compound, symmetry, system, theory, remark, result
Sc-Ru-Ni-Sn compound Sc₃Ru₂NiSn₃, -, "film, in (101̄0) orientation,, about 13 Å thick (on the ordered crystal's own axes), with Hf for the outermost Sc", MGGAC, -, density of states within about 0.2 eV of the Fermi level 0.555 states/eV per atom
yttrium tantalum carbide Y₂Ta₂C₃, No. 12, -, OFR2, -, density of states within about 0.2 eV of the Fermi level 0.449 states/eV per atom
GeSbTe₃, No. 11, "freestanding sheet, 1 layer", rVV10, -, density of states within about 0.2 eV of the Fermi level 0.635 states/eV per atom
Mn-Ru-Al compound MnRu₅Al₄, No. 123, "(110) surface plane, 6.3 Å film", r2SCAN, -, density of states within about 0.2 eV of the Fermi level 0.818 states/eV per atom; spin polarisation near the Fermi level -8.03 %; largest spin moment on one atom 3.531 μB
YMnGe, -, "(001) film, about 14 Å thick (on the ordered crystal's own axes), with Ga for the outermost Y", HSE06, -, density of states within about 0.2 eV of the Fermi level 0.315 states/eV per atom; spin polarisation near the Fermi level -40.67 %; largest spin moment on one atom 3.830 μB
Ca-Sc-In compound CaSc₂In₃, No. 123, -, r2SCAN, -, density of states within about 0.2 eV of the Fermi level 0.682 states/eV per atom
hafnium zirconium nitride Hf₃ZrN₃, No. 160, "(112̄0) surface plane, 8.0 Å film", r2SCAN, -, density of states within about 0.2 eV of the Fermi level 0.458 states/eV per atom
palladium nickel telluride Pd₂NiTe₆, No. 162, "(101̄0) surface plane, 11.9 Å film", r2SCAN, doubtful, density of states within about 0.2 eV of the Fermi level 0.483 states/eV per atom
Co-Pd-Ni compound CoPdNi₂, No. 156, "(112̄0) surface plane, 5.1 Å film", r2SCAN, -, density of states within about 0.2 eV of the Fermi level 0.935 states/eV per atom; spin polarisation near the Fermi level -59.62 %; largest spin moment on one atom 2.220 μB
VCl3, C2/m, "sheet, 1 layer", LDA, -, density of states within about 0.2 eV of the Fermi level 1.001 states/eV per atom; spin polarisation near the Fermi level 100 %; largest spin moment on one atom 1.795 μB
Mn-Fe-Ni compound MnFe₂Ni₂, No. 166, "(0001) surface plane, 12.0 Å film", LDA, -, density of states within about 0.2 eV of the Fermi level 1.335 states/eV per atom; spin polarisation near the Fermi level -27.05 %; largest spin moment on one atom 3.071 μB
Mg2Au3Cu, Cmmm, "(010) surface, 6.7 Å film", WC, -, density of states within about 0.2 eV of the Fermi level 0.364 states/eV per atom
Ba-Sr compound BaSr, -, "film, in (001) orientation,, about 10 Å thick", BEEF-vdW, -, density of states within about 0.2 eV of the Fermi level 1.431 states/eV per atom
PtCu2Al, C2/m, "(010) surface, 4.2 Å film", HSE06, -, density of states within about 0.2 eV of the Fermi level 0.504 states/eV per atom
Sc-Ti-Ga compound ScTi₂Ga₄, No. 139, "(101) surface plane, 8.3 Å film", BEEF-vdW, -, density of states within about 0.2 eV of the Fermi level 0.977 states/eV per atom
lanthanum vanadium nitride LaVN₂, No. 152, "(101̄0) surface plane, 11.2 Å film", r2SCAN, -, density of states within about 0.2 eV of the Fermi level 0.341 states/eV per atom; spin polarisation near the Fermi level 55.44 %; largest spin moment on one atom 1.296 μB
Ca-Pd-Au compound Ca₂PdAu, No. 11, -, MS0, -, density of states within about 0.2 eV of the Fermi level 0.340 states/eV per atom
Co-Pt compound CoPt₄, No. 166, -, r2SCAN, -, density of states within about 0.2 eV of the Fermi level 1.081 states/eV per atom; spin polarisation near the Fermi level -19.53 %; shear modulus (Hill average) 76.23 GPa; Young's modulus (Hill average) 207.8 GPa; elastic constant C11 431.1 GPa; elastic constant C12 186.6 GPa
Pt-Ni-Cu compound PtNiCu₃, No. 44, "(010) surface plane, 7.0 Å film", PBEsol, -, density of states within about 0.2 eV of the Fermi level 0.968 states/eV per atom
Ag-Al compound Ag₅Al, No. 65, "(010) surface plane, 6.0 Å film", r²SCAN+D4, -, density of states within about 0.2 eV of the Fermi level 0.359 states/eV per atom
Sc-Zr-Bi compound ScZr₂Bi, No. 63, -, r2SCAN, -, density of states within about 0.2 eV of the Fermi level 0.902 states/eV per atom
Cr-Co-Al compound CrCo₅Al₄, No. 123, "(110) surface plane, 4.0 Å film", r2SCAN, doubtful, density of states within about 0.2 eV of the Fermi level 0.626 states/eV per atom; spin polarisation near the Fermi level 20.47 %; largest spin moment on one atom 3.584 μB
Mg-Ga-Al compound Mg₂Ga₂Al₃, No. 12, "(100) surface plane, 9.4 Å film", HSE06, -, density of states within about 0.2 eV of the Fermi level 0.209 states/eV per atom
V-Pd compound VPd, No. 62, "(110) surface plane, 3.9 Å film", HISS, -, density of states within about 0.2 eV of the Fermi level 0.506 states/eV per atom